Formula; Space group; System; Theory; Average magnitude of the local Gd spin moment (atomic spheres) [Bohr magnetons]
SrGdYO4; Pnma; random alloy; DFT (r2SCAN); 6.84